Calculated properties

When a neutral missing silver atom (v_Ag) in AgAu3Sr2 in Cm, No. 8 (24-atom cell, from the pure elements) is calculated with PET-OMat-S (machine-learned potential), the defect formation enthalpy ΔHf is 0.43 eV.